Computed values

With r²SCAN, we obtain for the Be(C) defect in TaC (#225) a Bader charge on Be of 0.11 e, a local magnetic moment on Be of 0 μ_B, a V_rel of 3.6 Å3 and a minimum Be-Ta distance of 2.30 Å.